First-principles data

| Formula | Method | Fraction of atoms intermixed into the seed by exchange [%] |
|---|---|---|
| homoepitaxial growth of Cu on Cu(100) strained by +2%, at 560 K and a flux of 10 ML s⁻¹ | PBE hop and exchange barriers with kinetic Monte Carlo | 0.0 |
| Ag(100) homoepitaxy at 255 K and a deposition rate of 0.5 ML/s | PBE hop and exchange barriers with kinetic Monte Carlo | 0.0 |
| homoepitaxial growth of Pd on Pd(100) strained by −2%, at 368 K and a flux of 0.001 ML s⁻¹ | PBE hop and exchange barriers with kinetic Monte Carlo | 0.0 |
| Au grown on Pd(100) at 300 K with a deposition rate of 0.02 ML/s | PBE hop and exchange barriers with kinetic Monte Carlo | 0.0 |